Computed values

With PBE+D3(BJ), we obtain for Ge2Se3S (Cm) an average distance d_avg from Se to the 2 nearest atoms of 2.389 Å and an average distance d_avg from S to the 2 nearest atoms of 2.257 Å.

With PBE+D3(BJ), we obtain for Ta6S6AsSe5 (Cm) (two solute atoms near each other) a d_min(As–As) of 2.719 Å.

Calculations on the (110) surface of Ga3P2As (Cmc21) (11.4 Å film) with PBE yield a theoretical direct gap Eg,dir of 1.492 eV.

With PBE, we obtain for LuAl2GaO6 (Cm) (remark: doubtful) a hole eff. mass (directional harmonic avg.) of 3.594 mₑ.